DFT-HSE06 run on AlAs2Ga4P3 (Cm) finished: calculated largest energy gap near the Fermi level = 2.118 eV, calculated energy separation between the highest filled and lowest empty states = 2.118 eV